Simulation summary

r2SCAN predicts that Sc₃Pt₂Ga₃ (P6̄2m) has a reflectivity at 450 nm of 51 %, a reflectivity at 550 nm of 58 %, a reflectivity at 633 nm of 64 % and a reflectivity at 650 nm of 65 %.

r2SCAN predicts that Ti₂Zn₅Sn (Pbam) has a reflectivity at 450 nm of 41 %, a reflectivity at 550 nm of 49 %, a reflectivity at 633 nm of 51 % and a reflectivity at 650 nm of 50 %.

r2SCAN gives DyZn₅ (P6/mmm) a reflectivity at 450 nm of 52 %, a reflectivity at 550 nm of 55 %, a reflectivity at 633 nm of 54 % and a reflectivity at 650 nm of 54 %.

r2SCAN gives YSn (Cmcm) a reflectivity at 450 nm of 45 %, a reflectivity at 550 nm of 43 %, a reflectivity at 633 nm of 43 % and a reflectivity at 650 nm of 42 %.